Chlorine interstitial migration in aluminum nitride (AlN) (path: the lowest for long-range travel, charge +1) was studied in r2SCAN (remark: a rival form or path lies close; not checked against measurements), where its activation energy for migration under hydrostatic strain, volume change -1.5% equals 1.543 eV, its activation energy for migration under hydrostatic strain, volume change +1.5% equals 1.477 eV, its migration energy at -2% biaxial strain in the (001) plane equals 2.037 eV, its diffusion barrier for the most favourable orientation under uniaxial [100] loading, strain -1% equals 1.579 eV and its diffusion barrier for the most favourable orientation under uniaxial [100] loading, strain +1% equals 1.410 eV.